Simulation summary

According to DFT-LDA, ZrPCl (P3m1) (under biaxial strain of -1.6% in the (0001) plane) has a V/N of 21 A^3/atom.

At the GGA-PBEsol level, Al3Sn (C2/m) (remark: without LO-TO splitting) shows a highest-frequency Γ mode without LO–TO splitting of 308 cm^-1.

At the PET-OMat-S (machine-learned potential) level, IrNi₃Ge₂Si₂ (Pm) shows a V/N of 14 A^3/atom.

According to GGA-PBEsol, GeSiO₄ (P2) (uniaxial strain ε = -0.5% along [001]) has a V/N of 13 A^3/atom.

According to rev-vdW-DF2, PtPdSe₄ (P2₁/c) has a unit-cell parameter a of 5.787 Å, a unit cell dimension b of 5.924 Å, a lattice constant c of 7.803 Å, a crystallographic density Dx of 7.666 g cm⁻³, an average nearest-neighbor distance ⟨dNN⟩ of 2.448 Å and a conventional unit-cell parameter β of 90.57 degrees.

According to optB88-vdW, PtAgCuAl (Pmmm) has a V/N of 15 A^3/atom.

At the MACE-MPA-0 (machine-learned potential) level, AlCu₂InO₄ (P2/m) shows a B0 of 139 GPa.

At the PBE+D3(BJ) level, TiSn₃S₇Se (P3m1) shows a unit-cell parameter a of 3.617 Å, a lattice constant c of 23.33 Å, a crystallographic density Dx of 4.444 g cm⁻³, an average nearest-neighbor distance ⟨dNN⟩ of 2.550 Å, a shortest S–neighbor distance in the first coordination shell of 2.439 Å and a largest S–ligand distance in the first coordination shell of 2.570 Å.

At the GGA-PBE level, WMo2ReS8 (P3m1) (+3% shear strain between [1-100] and [11-20]) shows a computed band gap of 0.0 eV.

At the LAK level, Pb2SbNbO6 (Amm2) (+2% biaxial strain in the (010) plane) shows a computed smallest direct gap of 2.192 eV.

At the rVV10 level, FeNbS₄ (P6̄m2) shows a lowest q = 0 optical phonon frequency ν_opt (minus sign if imaginary) of 19.33 cm^-1.

At the MACE-MPA-0+D3(BJ) (machine-learned potential) level, silver sulfide (Cmcm) (input geometry: Cmc2_1, No. 36) shows a ΔE relative to Cmcm of 0.00 meV atom⁻¹.

According to DFT-LDA, In₃V₃N₈ (P6̄) (remark: doubtful: it includes the strain energy of another functional's geometry) has an E_f of -0.7 eV/atom.

At the GGA-PBE level, CuAu-ordered GaAlN₂ (uniaxially strained by +3% along [001], zero transverse strain) shows an energy relative to the unstrained structure of 7.988 meV atom⁻¹ and a σ_uniaxial (tensile > 0) of 7.747 GPa.

At the WC level, Y₂GaAlN₄ (P3m1) (remark: doubtful: it includes the strain energy of another functional's geometry) shows an E_f of -1.1 eV/atom.

According to PET-OMat-S (machine-learned potential), PdPt (P4/mmm) (at the lattice parameters of PdNi) has a B0 of 446 GPa.